| Crystal | Symmetry | System | expt. | Functional | Remark | Result |
|---|---|---|---|---|---|---|
| BN | Fmm2, No. 42 | - | BN (phase not stated): formation enthalpy = -251 kJ/mol (298 K, fluorine bomb calorimetry) | rev-vdW-DF2 | - | formation enthalpy -1.37 eV atom⁻¹ |
| Li3Fe4CdO8 | C2/m, No. 12 | - | - | PBE+U | - | formation enthalpy -1.76 eV atom⁻¹ |
| CuAu-ordered Al0.5Ga0.5N | - | biaxially strained by +1% in the (001) plane | - | r2SCAN+D3(BJ) | - | min. optical phonon freq. at Γ (imag. as negative) 266.9 cm^-1 |
| TaNb5N6 | Pmm2, No. 25 | biaxially strained by +0.5% in the (100) plane | - | PBEsol | - | average volume per atom 10.7 Å³ per atom |
| Ta2WMo2C5 | P3m1, No. 156 | biaxially strained by +3% in the (0001) plane | - | PBE | - | computed energy band gap 0.00 eV |
| Pd3Ni5Si8 | Pm, No. 6 | biaxially strained by -3% in the (010) plane | - | MACE-MPA-0 (machine-learned potential) | - | average volume per atom 13.0 Å³ per atom |
| cubic diamond (C) | - | biaxially strained by +1% in the (001) plane | - | r2SCAN | - | strain energy Es 3.967 meV/atom; mean in-plane stress (negative in compression) 11.59 GPa |
| MgGeO3 | R32 | - | MgGeO3 (ilmenite, R-3): bulk modulus = 187 GPa (powder, isothermal, K' assumed 4, cubic anvil press XRD) | rigid-ion Morse (force field) | - | bulk elastic modulus 197 GPa |
| VWCN | Pmm2, No. 25 | - | - | PBE | - | formation enthalpy -0.59 eV atom⁻¹ |
| LaCo2BO6 | R32, No. 155 | - | - | PBE | - | formation enthalpy -1.58 eV atom⁻¹ |
| Ti6TaVC4 | Cm, No. 8 | under 3 GPa pressure | - | PBE | - | near-Fermi-level density of states (DOS, window half-width ≈ 0.4 eV) 0.644 states/eV per atom |
| ordered Sn0.125Si0.875 | R3m, No. 160 | cell parameters taken from GeSi7 | - | PBE | - | average nearest-neighbor distance ⟨dNN⟩ 2.342 Å; average of the 4 shortest interatomic distances from the Sn site 2.497 Å |
| Ni2Cu3Al3 | C2/m | - | - | r2SCAN+rVV10 | - | near-Fermi-level density of states (DOS, window half-width ≈ 0.2 eV) 0.322 states/eV per atom |
| ordered Hf0.25Zr0.75Se2 | Pmmm, No. 47 | - | - | PBEsol | doubtful | near-Fermi-level density of states (DOS, window half-width ≈ 0.4 eV) 0.405 states/eV per atom |
| TiWCN | R3m | - | - | PBE | - | crystallographic density Dx 10.54 g/cc; average nearest-neighbor distance ⟨dNN⟩ 2.134 Å; cell parameter a 3.051 Å; unit-cell parameter c 15.11 Å; average of the 6 shortest interatomic distances from the W site 2.180 Å |
| cubic perovskite CsCdF3 | - | biaxially strained by -2.4% in the (001) plane | - | LDA | doubtful | hole effective mass mh* harmonically averaged over directions 0.858 m₀ |